{"formula": "3C-SiC", "sg": "F-43m", "case": "C on Si's site next to interstitial H, 3C polytype, charge 0, C3v symmetry", "xc": "PBEsol at r2SCAN's lattice", "minimum H-C bond distance at the defect site [angstrom]": 1.113, "average C–C bond length over 3 bonds to the defect C [angstrom]": 1.563}